Computed values

With Boltzmann equation in r²SCAN, with Ca's mass set to 87.6, we obtain for calcium azide (Ca(N3)2) (Fddd, orthorhombic) (temperature: 300, grain: 50, mass of: Ca, mass: 87.6) an average lattice thermal conductivity at room temperature for a grain size of 50 nm (BTE, r2SCAN, atomic mass of one element modified) of 1.72 W m⁻¹ K⁻¹.
With Boltzmann equation in r²SCAN, with K's mass set to 4, we obtain for K2Zn3SiAs4 (C222, orthorhombic) (temperature: 300, grain: 50, mass of: K, mass: 4.0) an average lattice thermal conductivity at room temperature for a grain size of 50 nm (BTE, r2SCAN, atomic mass of one element modified) of 1.50 W m⁻¹ K⁻¹.
With Boltzmann equation in r²SCAN, with Ge's mass set to 118.7, we obtain for Sc2GeTe4 (C2/m, monoclinic) (temperature: 300, grain: 50, mass of: Ge, mass: 118.7) an average lattice thermal conductivity at room temperature for a grain size of 50 nm (BTE, r2SCAN, atomic mass of one element modified) of 0.64 W m⁻¹ K⁻¹.
Calculations on chalcopyrite BeSiAs2 (temperature: 300, grain: 50, mass of: Be, mass: 65.0) with Boltzmann equation in r²SCAN, with Be's mass set to 65 yield an average lattice thermal conductivity at room temperature for a grain size of 50 nm (BTE, r2SCAN, atomic mass of one element modified) of 11.60 W m⁻¹ K⁻¹.
Calculations on rhombohedral Al4C3 (R-3m) (temperature: 300, grain: 50, mass of: C, mass: 3.0) with Boltzmann equation in r²SCAN, with C's mass set to 3 yield an average lattice thermal conductivity at room temperature for a grain size of 50 nm (BTE, r2SCAN, atomic mass of one element modified) of 19.31 W m⁻¹ K⁻¹.